Calculated properties

| Formula | Symmetry | System | experimental value | Theory | Remark | Result |
|---|---|---|---|---|---|---|
| Ac2S2Te | P-3m1 | - | - | PET-MAD-S 1.6+D3(BJ) (machine-learned potential) | - | formation energy -2.3 eV/atom |
| ScInN2 | Pmma | - | - | LAK | doubtful: it includes the strain energy of another functional's geometry | formation energy -1.0 eV/atom |
| Rb$_{4}$Hg$_{2}$O | C2/m | (010) surface, 10.7 Å film | - | DFT-r2SCAN | - | mean distance to the nearest neighbour 2.729 Å; distance between the film's outermost nuclei 10.02 Å; shortest distance between two atoms 2.510 Å |
| Fe$_{2}$RhPd | P4/mmm | substitutional platinum impurity at the palladium site, 1 in 8 | - | MACE-MPA-0 (machine-learned potential) | - | substitution energy -0.4 eV |
| La6PdPt3Ge4 | C2 | - | - | DFT-r2SCAN | - | volume 25 Å³/atom |
| C54 TiSi$_{2}$ | Fddd | substitutional magnesium impurity at the titanium site, 1 in 12 | - | DFT-PBEsol | - | density of states within about 0.4 eV of the Fermi level 0.384 states/eV per atom |
| SnGe2SeTe2 | Cm | (010) surface, 8.3 Å film | - | DFT (LDA) | - | electron affinity 4.4 eV |
| monoclinic WO3 | P21/c | - | formation enthalpy = -200.84 kcal/mol (298 K, yellow form) | DFT (LDA) | doubtful: it includes the strain energy of another functional's geometry | formation energy -2.6 eV/atom |
| In$_{2}$Al$_{2}$BAs$_{5}$ | R3m | (11$\bar{2}$0) surface, 8.0 Å film | - | MACE-MPA-0 (machine-learned potential) | - | surface energy 0.3 J/m2 |
| CsPbTlBr$_{6}$ | P312 | (11$\bar{2}$0) surface, 15.1 Å film | - | DFT-PBEsol | - | surface energy 0.1 J/m2 |
| TbRuGa$_{3}$ | Pm$\bar{3}$m | neutral terbium-on-ruthenium antisite defect, 30-atom cell, from the pure elements | - | DFT-r2SCAN | doubtful: it includes the strain energy of another functional's geometry | formation energy 3.3 eV |
| ZrAuIn | P6$_{3}$/mmc | - | - | DFT-PBEsol | - | bulk modulus 125 GPa |
| Fe5Si3 | P63/mcm | Mo substituting for Fe (15-fold site), 1 in 20 | - | r²SCAN+rVV10 | doubtful: the cells may differ in a second way, such as a distortion that only some of them made, so their differences needn't come from the stated change | substitution energy -0.2 eV |
| paraguanajuatite (Bi$_{2}$Se$_{3}$) | - | substitutional tantalum impurity at the bismuth site, 1 in 14 | - | DFT-r2SCAN | doubtful: it includes the strain energy of another functional's geometry | substitution energy 0.2 eV |
| Au$_{2}$Ag | Pnma | - | - | DFT-r2SCAN | - | formation energy -0.1 eV/atom |
| Sr$_{2}$Ca$_{2}$La$_{4}$In$_{7}$Sn | R$\bar{3}$m | far pair | - | optB88-vdW | - | density of states within about 0.4 eV of the Fermi level 0.694 states/eV per atom |
| pyrite CoS$_{2}$ | - | neutral sulfur vacancy, 24-atom cell, Co-rich | - | DFT-r2SCAN | - | formation energy 1.0 eV |
| VB$_{2}$ | - | (10$\bar{1}$1) surface slab, about 8 Å thick, with Ti for the outermost V | - | DFT-HSE06 | - | calculated band gap 0.0 eV |
| MgSc$_{3}$S | Pm$\bar{3}$m | substitutional iron impurity at the magnesium site, 1 in 8 | - | optB88-vdW | doubtful | density of states within about 0.4 eV of the Fermi level 0.908 states/eV per atom |
| Ti$_{3}$Pd$_{5}$ | P4/mmm | - | - | DFT-HSE06 | - | density of states within about 0.4 eV of the Fermi level 0.469 states/eV per atom |
| Ca$_{2}$FeIrO$_{6}$ | C2/m | - | - | HISS | not the ground state | largest spin moment on one atom 4.200 μB |
| Ba$_{4}$CaF$_{10}$ | I4/m | - | - | DFT-PBEsol | - | formation energy -3.9 eV/atom |
| Ca$_{2}$Au$_{4}$Ga$_{3}$Sn | C222 | substitutional copper impurity at the gold site (site 3 of 3), 1 in 12 | - | DFT-PBEsol | - | substitution energy 0.6 eV |
| SrAg$_{8}$Ga$_{4}$ | P$\bar{1}$ | substitutional copper impurity at the silver site (10-fold site), 1 in 16 | - | DFT (LDA) | - | density of states within about 0.4 eV of the Fermi level 0.305 states/eV per atom |
| InSe$_{3}$ | P1 | substitutional bismuth impurity at the selenium site (site 6 of 6), 4.17% Bi | - | DFT (LDA) | - | calculated widest gap near the Fermi level 0.449 eV; calculated gap between filled and empty levels 0.000 eV |
| SrCuCrAs2 | I-4m2 | (100) surface, 4.0 Å film | - | DFT-r2SCAN | - | density of states within about 0.2 eV of the Fermi level 0.216 states/eV per atom; spin polarisation near the Fermi level 100 %; largest spin moment on one atom 3.308 μB |
| K$_{2}$S$_{3}$ | Cmc2$_{1}$ | (100) surface, 3.6 Å film | - | DFT-HSE06 | - | electron affinity 2.6 eV |
| CoNi$_{2}$Pt$_{2}$Pd | I$\bar{4}$m2 | - | - | DFT-r2SCAN | - | net magnetic moment 0.8 μB/atom |
| MgCuAgZn$_{6}$ | Cm | - | - | DFT (LDA) | - | density of states within about 0.4 eV of the Fermi level 0.280 states/eV per atom |
| SnGeS$_{3}$ | P2$_{1}$/c | substitutional selenium impurity at the sulfur site (site 2 of 3), 1 in 24 | - | r²SCAN+rVV10 | - | lattice constant a 7.323 Å; lattice constant b 10.05 Å; lattice constant c 6.898 Å; mean distance from the doped site to its 2 nearest neighbours 2.381 Å; change in volume per atom 0.261 % |
| Ga$_{2}$SeS | R3m | - | - | r²SCAN+D3(BJ) | - | mean electron effective mass 0.40 m_e |
| scheelite LuVO$_{4}$ | - | substitutional strontium impurity at the vanadium site, 1 in 8 | - | AM05+U | - | net spin moment of the cell 2.998 μB; largest spin moment on one atom 0.388 μB |